formula & system & functional & remark & binding energy of Cl relative to a free Cl atom (positive if bound), Fermi level at the VBM of amorphous InGaZnO$_{4}$ [eV] & detachment energy of chlorine as a free atom when the Fermi level lies at midgap of amorphous InGaZnO$_{4}$ [eV] \\
\hline
an O vacancy with added Cl near the interface of amorphous SiO2 on amorphous InGaZnO4 (model 2) & 1.7 Å into the amorphous SiO2 from interface 1 & HISS & one site in one model; includes a wider rearrangement of the stack; a nearby site is lower; a lower state of another sort isn't counted; not checked against measurements & 1.64 & 3.42 \\